Simulation summary

At the r2SCAN+rVV10 level, the ligand transfer F* + SiCl4 → Cl* + SiFCl3, which hands Cl to a top Al atom (originally bonded to 5 F) on (11-20) facet of α-AlF3 (simulation cell with a 1.39 nm² cross-section parallel to the surface) shows a chlorine-aluminum distance in the transition-state geometry, for the bond that forms of 2.23 Å, a silicon-fluorine distance in the transition-state geometry, for the bond that forms of 1.67 Å, a Si-Cl separation at the saddle point (bond broken in the reaction) of 2.52 Å, a F-Al separation at the saddle point (bond broken in the reaction) of 1.92 Å and a lower bound on the imaginary frequency of the transition state of 45 cm-1.